Simulation summary

SevenNet-0+D3(BJ) (machine-learned potential) predicts that Sb2STe2 (space group P2/m, #10) has an E_form of -0.2 eV per atom.